| Formula | Symmetry | System | Method | Remark | Result |
|---|---|---|---|---|---|
| Co3Ga2Ge | Cmmm | +1.2% shear strain between [100] and [001] | DFT-PBEsol | - | lowest q = 0 optical phonon frequency ν_opt (minus sign if imaginary) 97.13 cm-1 |
| MoCo | Pmma | - | DFT-r2SCAN | - | lowest q = 0 optical phonon frequency ν_opt (minus sign if imaginary) 86.53 cm-1 |
| ordered Sn0.5Ge2.5Pb | #35 | - | DFT-PBEsol | - | lowest q = 0 optical phonon frequency ν_opt (minus sign if imaginary) 24.01 cm-1 |
| LaScS2 | #166 | in the unit cell of LaYS2 | DFT-PBEsol | - | lowest q = 0 optical phonon frequency ν_opt (minus sign if imaginary) 92.74 cm-1; phonon-induced electrical resistivity parallel to the basal plane at 300 K 28.73 μΩ·cm; ρ_ph(300 K) along c 24.16 μΩ·cm; λ 0.476; mean free path l_e of conduction electrons at 300 K 4.822 nm |
| KNa2BiBr6 | R3 | - | DFT (LDA) | - | lowest q = 0 optical phonon frequency ν_opt (minus sign if imaginary) 40.90 cm-1 |
| ZnFeSe2 | #115 | - | rVV10 | not the ground state | lowest q = 0 optical phonon frequency ν_opt (minus sign if imaginary) 75.18 cm-1 |
| GaAlPSb | #156 | - | DFT-PBEsol | - | lowest q = 0 optical phonon frequency ν_opt (minus sign if imaginary) 60.33 cm-1; Tr(κ_L)/3 at 300 K 25.76 W/(m K); lattice contribution to the thermal conductivity normal to the c axis at 300 K 28.72 W/(m K); κ_L along the c axis at 300 K 19.84 W/(m K); isotropic average of the lattice thermal conductivity tensor at 300 K in the absence of isotopic disorder 26.20 W/(m K) |
| Ag2GaBO4 | I-4 | +1.5% biaxial strain in the (001) plane, other dimensions held | DFT-PBEsol | - | lowest q = 0 optical phonon frequency ν_opt (minus sign if imaginary) 58.35 cm-1 |
| NiAs-type magnesium telluride | - | - | DFT-r2SCAN | - | lowest q = 0 optical phonon frequency ν_opt (minus sign if imaginary) 93.31 cm-1; Tr(κ_L)/3 at 300 K 2.618 W/(m K); lattice contribution to the thermal conductivity normal to the c axis at 300 K 2.251 W/(m K); κ_L along the c axis at 300 K 3.354 W/(m K); isotropic average of the lattice thermal conductivity tensor at 300 K in the absence of isotopic disorder 2.652 W/(m K) |
| Sr3InO | #221 | - | BEEF-vdW | - | lowest q = 0 optical phonon frequency ν_opt (minus sign if imaginary) 79.95 cm-1 |
| Al3B2As5 | R3m | -1.2% biaxial strain in the (10-10) plane | DFT-HSE06 | - | lowest q = 0 optical phonon frequency ν_opt (minus sign if imaginary) 52.90 cm-1 |
| Nb3Fe | #225 | in the unit cell of Nb3Ru | DFT-HSE06 | - | lowest q = 0 optical phonon frequency ν_opt (minus sign if imaginary) 170.1 cm-1 |
| SrCaMg4Zn2Sn2 | #38 | - | DFT-r2SCAN | - | lowest q = 0 optical phonon frequency ν_opt (minus sign if imaginary) 73.83 cm-1 |
| In4BiSb2Se | #121 | biaxial ε_∥ = -1%, (100) plane | DFT-PBEsol | - | lowest q = 0 optical phonon frequency ν_opt (minus sign if imaginary) 27.65 cm-1 |
| Cu2ZnSiO4 | C2/m | - | DFT-r2SCAN | - | lowest q = 0 optical phonon frequency ν_opt (minus sign if imaginary) 115.8 cm-1; mean high-frequency relative permittivity 5.466; orientationally averaged refractive index in the long-wavelength limit 2.338 |
| CuPN2 | I-42d | -1.6% biaxial strain in the (110) plane | r2SCAN+D3(BJ) | - | lowest q = 0 optical phonon frequency ν_opt (minus sign if imaginary) 114.4 cm-1; mean high-frequency relative permittivity 6.053; orientationally averaged refractive index in the long-wavelength limit 2.460 |